r²SCAN predicts that the (0001) surface of Ti2AlC MAX phase (P63/mmc) (ending in Al over Ti and, on the other side, ending in Ti over C) has a surface energy γ̄ (mean of top and bottom surfaces) of 2.16 J m⁻² and a mean direction-averaged surface stress (tensile positive) of 2.0 N/m.

r²SCAN predicts that the (001) surface of In(SeO₃)(OH) (P1̄) (outermost layer 2 O, subsurface Se) has an occupied surface-state energy referenced to the valence band top of 0.24 eV and a mean in-plane tensile surface stress of 0.1 N/m.